When interstitial H in amorphous In-Ga-Zn oxide (In:Ga:Zn = 3:1:1) (168-atom sample no. 1) is calculated with HISS + transition-state theory with r2SCAN prefactors (remark: a learned potential made the glass; the activation energy is too high, to judge by measurements; the highest saddle's energy is only estimated), the log10 of the defect's diffusivity in cm²/s (charge +1, at 100 °C) is -19.2, the log10 of the defect's diffusivity in cm²/s (charge +1, at 200 °C) is -15.4, the log10 of the defect's diffusivity in cm²/s (charge +1, at 300 °C) is -13.0 and the log10 of the defect's diffusivity in cm²/s (charge +1, at 400 °C) is -11.3.
We ran ωB97M(2)//PBE0-D3(BJ) on the gas-phase reaction Ga(OMe)3 + NH3 → Ga(NH2)(OMe)2 + MeOH (remark: not checked against measurements; the saddle lies below the separated products; the reactants first form a complex; the barrier from the reactants' complex may be much higher) and found that its activation enthalpy at 298 K (one step, from separated reactants) is -21.9 kJ/mol.
We ran LAK on fluorine on oxygen's site in a stack of monoclinic ZrO2(010) sandwiched between TiN(001) electrodes (at interface 1, 2.0 Å away from the last atomic plane of the electrode, bonded to 1×Ti and 2×Zr, 9.2×10¹³ cm⁻²) (remark: one site in one model; not checked against measurements) and found that its formation energy at the electrode's Fermi level (against F2 molecules and O2 molecules) is 0.57 eV.
When the reaction Cl* + H* → HCl(g) (recombinative desorption) at neighbouring atoms of two dimers in one row (Si-Cl and Si-H) on H-terminated Si(001)-(2×1) apart from the reaction site, with one subsurface Sb atom directly below the reaction site (cell cross-section 2.36 nm² parallel to the surface) is calculated with HSE06-D3(BJ)//r2SCAN+rVV10 (remark: r2SCAN+rVV10 missed its lab check on barriers; its electronic state is in doubt), the overall barrier (largest rise from any state to a later one, desorption included) is 1.94 eV.
When the gas-phase reaction AlMe2(NHiPr) → AlMe2(NH2) + propene is calculated with ωB97M(2)//PBE0-D3(BJ) (remark: not checked against measurements), the reaction enthalpy at 298 K is 64.9 kJ/mol.
When the reaction Ga* + 3 F* + 3 SiCl4(g) → Ga vacancy + GaCl3(g) + 3 SiFCl3(g) at a top Ga atom (originally bonded to 5 F) on GaF3(01-12) at its fivefold site (simulation cell with a 2.01 nm² cross-section parallel to the surface) is calculated with ωB97M-V//r2SCAN+rVV10 (remark: r2SCAN+rVV10 missed its lab check on which materials etch), the overall reaction energy per atom removed is 1.80 eV.
We ran RPBE//r2SCAN+rVV10 on the reaction Zr* + PMe3(g) → Zr(PMe3)* at a top Zr atom (originally bonded to 6 F) on β-ZrF4 (100) surface (simulation cell with a 1.54 nm² cross-section parallel to the surface) (remark: not checked against measurements) and found that its reaction energy of the ligand's uptake is -0.58 eV.
When HCOOH adsorbed on fluorinated wurtzite ZnO(10-10), with 11.9 F per nm² (coverage 0.75 per nm², reacted: split into CHO2 (on Zn) and H (on O), 1 O-H bond opened) is calculated with rev-vdW-DF2//r2SCAN+rVV10 (remark: not checked against measurements; the surface is metastable, as it has a lower form; other products may be lower), the reactive adsorption energy from the gas (negative if exothermic) is -0.93 eV.
When wz-AlN:Zn,Ge with 25% Zn and 25% Ge as percentages of all cation sites (zero pressure, one Al24Zn12Ge12N48 SQS) is calculated with LDA (remark: not checked against measurements), the lattice constant a is 3.121 Å and the lattice constant c is 5.063 Å.
When HF on 1 ML Cl-capped Si(111) (one Cl atop each top Si) (molecular adsorbate, areal density 0.87 nm⁻²) is calculated with RPA+rSE@PBEsol//r2SCAN+rVV10 (remark: not checked against measurements), the adsorption energy (negative if bound) is -0.15 eV.
We ran RPBE on rescaled r2SCAN geometries on the Ti–Ti solute pair (both atoms on Ru lattice sites) in hexagonal Ru (ruthenium metal) (#194) (96-atom host supercell) (remark: the same calculation in r2SCAN missed its lab check on indium's pairs in Cu and Ag) and found that its binding energy (of the most stable configuration found, positive if they attract) is -0.008 eV.
When HfCl4 adsorbed on a full inhibitor layer of tris(dimethylamino)(methyl)silane (bound by SiMe(NMe2)3 → SiC5H15N2* + C2H6N*; 1.3 per nm²) on bare W(110) (1.48 nm² cell) is calculated with transition-state theory on optB88-vdW//r2SCAN+rVV10 (remark: not checked against measurements; with estimated vibrations), the Arrhenius activation energy of molecular desorption (250 °C) is 0.46 eV, the log10 of the rate constant of molecular desorption in s⁻¹ (150 °C) is 10.9, the log10 of the rate constant of molecular desorption in s⁻¹ (250 °C) is 12.0 and the log10 of the rate constant of molecular desorption in s⁻¹ (350 °C) is 12.7.
We ran ωB97M-V//ωB97X-D3(BJ) on the gas-phase dissociation SiMe3(tBu)⁺ → SiMe2(tBu)⁺ + CH3 (remark: not checked against measurements) and found that its dissociation energy at 0 K is 1.69 eV.
When an O atom (bonded to 2 In and 1 Ga; 2.47 Å from the defect) at interstitial H (charge -1; as a hydroxyl; nearest metals Ga at 2.4 Å, Zn at 2.6 Å, In at 2.8 Å, Zn at 3.3 Å and Zn at 3.4 Å) in amorphous InGaZnO4 with a low mass density of 4.75 g cm⁻³ is calculated with LAK on r2SCAN geometries (remark: such values missed their lab check; a learned potential made the glass; metals trap two of the electrons, and in HSE06 such forms are almost never as stable as charge +1; includes a lasting rearrangement of the glass), the quadrupole coupling C_Q of ¹⁷O is 3.96 MHz.
We ran ωB97M-V//ωB97X-D3(BJ) on the reaction CF2I(g) + e⁻ → CF2⁺(g) + I(g) + 2e⁻ (remark: not checked against measurements) and found that its thermochemical threshold energy at 0 K is 12.02 eV.
We ran harmonic transition-state theory on r2SCAN+rVV10//rev-vdW-DF2 on the surface reaction (CH3)2NNH2(ads) + O(ads) → CH3N(CH2)NH2(ads) + OH(ads) on Mo(110) (remark: the same calculation in rev-vdW-DF2 missed its lab check on barriers) and found that its log10 of the forward rate constant in s⁻¹ (200 °C, per site at unit coverages) is -0.5, its log10 of the forward rate constant in s⁻¹ (300 °C, per site at unit coverages) is 1.7, its log10 of the forward rate constant in s⁻¹ (400 °C, per site at unit coverages) is 3.3 and its log10 of the backward rate constant in s⁻¹ (300 °C, per site at unit coverages) is 3.9.
We ran PBEsol on r2SCAN+rVV10 geometries on a freestanding anatase (I41/amd) TiO2 (112) slab with 6 cation layers (each surface carrying 3 added H2O per 29 Å²) (remark: not checked against measurements; these methods wrongly put other TiO2 phases below rutile) and found that its energy relative to the bulk rutile (P42/mnm) phase and free H2O at 0 K is -281.8 meV per cation and its energy of the crystal that it was cut from relative to the bulk rutile (P42/mnm) phase is -63.4 meV per cation.
We ran ωB97X-D3(BJ) on the gas-phase RhCl(PF3)2 + CH3CH2I → Rh(C2H5)ClI(PF3)2 oxidative addition transition state (singlet PES) and found that its magnitude of the imaginary frequency is 304 cm-1 and its total Hirshfeld charge on the first reactant's atoms is -0.12 e.
We ran r2SCAN on interstitial H in amorphous In-Ga-Zn oxide (In:Ga:Zn = 4:1:1) (174-atom sample no. 4, Fermi level at the conduction band minimum, against ½H2) (remark: a learned potential made the glass; not checked against measurements) and found that its formation energy at the most stable site (charge +1) is -1.66 eV and its formation energy at the most stable site (charge -1, counting only the hydride at -1) is 0.94 eV.
We ran PW6B95-D3(BJ)//ωB97X-D3(BJ) on an intermediate complex in the ligand exchange WCl6 + BH3 → WHCl5 + BH2Cl in the gas phase (singlet, with both the reactant and the product bonds) (remark: not checked against measurements) and found that its enthalpy at 298 K relative to the separated reactants is -54.7 kJ/mol.
When tricarbonyl(1,3-cyclohexadiene)ruthenium adsorbed on bare α-MoO3(010) (molecular adsorbate, areal density 0.77 nm⁻²) is calculated with r2SCAN+rVV10 (remark: the gap nearly closes, so it's sensitive to the cell and method), the shortest nonbonded distance from adsorbate O to surface Mo is 3.62 Å and the largest change in Ru-C bond length on adsorption is 0.026 Å.
We ran r2SCAN+rVV10 on rev-vdW-DF2 geometries on an ordered monolayer of the thiol C10H5F17S (R-SH → RS* + ½ H2, R = 1H,1H,2H,2H-perfluorodecyl) on bare Cu(100) (2.25 molecules per nm², 1 per cell) (remark: not checked against measurements; without the metal adatoms that real thiolates bind) and found that its reaction energy per molecule (from the uncoated surface and the gas, negative if favourable) is -2.57 eV.
When adsorbed cyclo-CH2CH2CHCHCH on the (111) surface of platinum is calculated with RPBE//rev-vdW-DF2 (remark: the same calculation in rev-vdW-DF2 missed its lab check), the formation energy (against CH4(g) and H2(g)) is 5.32 eV.
We ran r2SCAN+rVV10 on one Cu atom on substrate-free monolayer 1H-MoS2 with one vacant Mo site (remark: this method missed its lab check) and found that its binding energy (at its deepest site, against the free atom, positive if bound) is 5.66 eV, its energy relative to bulk Cu (at its deepest site) is -1.52 eV and its energy relative to an adatom on the pristine sheet (at its deepest site) is -3.88 eV.